First-principles data

non-crystalline In-Zn oxide of metal composition In:Zn = 2:1, In atom (bonded to 4 O at 2.05 to 2.08 Å), no defects, quench #7
functional: r2SCAN with semicore states
remark: such values missed their lab check, which had only other elements; a learned potential made the glass
indium-115 quadrupolar coupling C_Q: 179 MHz

non-crystalline In-Zn oxide of metal composition In:Zn = 5:1, In atom (bonded to 6 O; 3.67 Å from the defect) at an O vacancy holding one H (charge +1; as H on metal; the missing O was bonded to 2 In and 1 Zn; nearest metals Zn at 1.9 Å, In at 2.2 Å, In at 2.6 Å, Zn at 2.7 Å and In at 3.3 Å)
functional: LAK on r2SCAN geometries
remark: such values missed their lab check, which had only other elements; a learned potential made the glass; includes a lasting rearrangement of the glass
indium-115 quadrupolar coupling C_Q: 106 MHz

non-crystalline In-Ga oxide of metal composition In:Ga = 2:1, In atom (bonded to 6 O; 3.44 Å from the defect) at an O vacancy holding one H (charge -1; as H on metal; the missing O was bonded to 1 In and 2 Ga; nearest metals In at 1.5 Å, Ga at 2.1 Å, Ga at 2.1 Å, In at 3.2 Å and Ga at 3.4 Å)
functional: r²SCAN
remark: such values missed their lab check, which had only other elements; a learned potential made the glass; the structure isn't a minimum in HSE06; it may ionize in a larger cell; metals trap two of the electrons, and in HSE06 such forms are almost never as stable as charge +1
indium-115 quadrupolar coupling C_Q: 209 MHz
EFG asymmetry parameter η: 0.70

non-crystalline In-Ga oxide of metal composition In:Ga = 3:1, In atom (bonded to 6 O; to 7 O without the defect; 2.44 Å from the defect) at an O vacancy holding one H (charge +1; as H on metal; the missing O was bonded to 4 In; nearest metals In at 2.0 Å, In at 2.2 Å, In at 2.4 Å, In at 2.6 Å and In at 3.3 Å)
functional: r²SCAN
remark: such values missed their lab check, which had only other elements; a learned potential made the glass
indium-115 quadrupolar coupling C_Q: -204 MHz
EFG asymmetry parameter η: 0.83